DFT results

Compound, Symmetry, System, Method, Remark, Result
(101) face of α-cristobalite (SiO₂) bearing 4.9 single silanols (≡Si–OH) per square nanometre, -, "reaction O-GaMe2* + MeNH2 → O-GaMe(NHMe)* + CH4 (co-reactant's ligand exchange; following O-H* + GaMe3 → O-GaMe2* + CH4; the grafted Ga is bonded to one O and one OH of the surface), calculated in a cell of 1.63 square nanometers", r2SCAN+rVV10, charges from the smooth valence density, q_Bader(reacting O) at the TS -1.51 e; q_Bader(reacting Ga) at the TS 1.61 e; q_Bader(reacting C) at the TS -0.50 e; q_Bader(reacting N) at the TS -1.31 e
reaction MoCp2Cl2* → MoCp2Cl* + Cl* on Mo(110), -, -, r2SCAN+rVV10//rev-vdW-DF2, the same calculation in rev-vdW-DF2 missed its lab check; it probably has a faster way to split; further bonds break past the saddle, activation energy from the adsorbed reactant 0.28 eV; E_TS relative to the gas-phase reactant -3.32 eV
Ir substituting for one Ti atom at a depth of 4.0 Å in Al-terminated Al₃Ti(110), -, -, rev-vdW-DF2, -, height h of Ir above the top atoms of the bare surface -4.09 Å; distance of Ir from the ideal lattice position 0.06 Å; shortest d(Ir–Al) 2.61 Å; Bader effective charge of Ir -2.97 e; Δr_max (host atoms) 0.09 Å
monoclinic HfO2, P21/c, "Sc on Hf's site next to a vacancy of O, charge +2, spin 1/2, on the O site with 3 Hf at a mean 2.08 Å, about C1 symmetry, nucleus: Sc with 6 O at 2.04 to 2.17 Å, part of the defect, 2.17 Å from the atom with the most spin", HSE06, transition-metal guests' couplings missed their lab check, isotropic ⁴⁵Sc hyperfine coupling constant A_iso -12.5 MHz; anisotropic hyperfine constant b of ⁴⁵Sc (A∥ = a + 2b) 1.72 MHz
monoclinic gallium oxide, -, "Ca_Ga-V_O pair, charge 0, spin 1/2, on the O site with 3 Ga at a mean 1.91 Å and the Ga site with 6 O at a mean 2.00 Å, about C1 symmetry, nucleus: Ga with 3 O at 1.83 to 1.86 Å, with the most spin", DD-PBE0 on HSE06 geometries, this charge is never the stable one; the isotropic part lacks core polarization, ⁶⁹Ga isotropic hyperfine coupling 2265 MHz; axial hyperfine coupling constant b of ⁶⁹Ga (with A∥ = a + 2b) 83.0 MHz
amorphous Ga-Zn-O with Ga:Zn = 1:1, -, "O atom (bonded to 1 Ga and 3 Zn at 1.87 to 2.11 Å), melt-quench model no. 7, without defects", HSE06 on r2SCAN geometries, such values missed their lab check; a learned potential made the glass, ¹⁷O quadrupolar coupling constant C_Q 2.44 MHz
amorphous Ga-Zn-O with Ga:Zn = 2:1, -, "Zn atom (bonded to 4 O; 3.85 Å from the defect) at an O vacancy (charge 0; the missing O was bonded to 3 Ga; nearest metals Ga at 1.4 Å, Ga at 1.5 Å, Ga at 2.8 Å, Ga at 3.4 Å and Ga at 3.6 Å)", LAK on r2SCAN geometries, such values missed their lab check; a learned potential made the glass; includes a lasting rearrangement of the glass, C_Q(⁶⁷Zn) 13.4 MHz
the reaction SiI3OH* → SiI3* + OH* on Mo/Si-terminated tetragonal MoSi2(110), -, -, optB88-vdW//rev-vdW-DF2, not checked against measurements, ΔE_rxn (species adsorbed separately) 0.07 eV
gas-phase ion-pair formation e⁻ + NbCl5(NCMe) → NbCl4(NCMe)⁺ + Cl⁻ + e⁻, -, NCMe: acetonitrile, PBE0-D3(BJ)//ωB97X-D3(BJ), not checked against measurements, thermochemical threshold E_th(0 K) 6.36 eV
InGaZnO4, P2/m, "Sn on Ga's site next to a vacancy of Ga, with its cations ordered, net spin 1 μB at charge -1 and 0 μB at charge -2", HSE06, one charge is never the lowest (negative U), ΔQ in the one-dimensional configuration coordinate diagram (-1/-2) 3.20 amu^½ Å; maximum atomic displacement between charge states -1 and -2 0.20 Å
interstitial Mo in amorphous GeSe, -, "charge state +5, E_F at midgap, averaged over the lowest-energy site of each cell", r2SCAN, not checked against measurements; a learned potential made the glass, heat of solution relative to bulk Mo 2.60 eV; formation energy with μ_Mo set to the energy of an isolated Mo atom -3.02 eV
"amorphous mixed oxide of indium, gallium and zinc in the atomic proportions 2:3:1", -, "In atom (bonded to 5 O; 3.66 Å from the defect) at an O vacancy holding one H (charge +1; as H on metal; the missing O was bonded to 2 In and 2 Ga; nearest metals Ga at 1.9 Å, Ga at 2.4 Å, In at 2.4 Å, In at 2.8 Å and In at 3.4 Å)", r2SCAN, "such values missed their lab check, which had only other elements; a learned potential made the glass", C_Q(¹¹⁵In) 196 MHz; electric-field-gradient (EFG) asymmetry η 0.77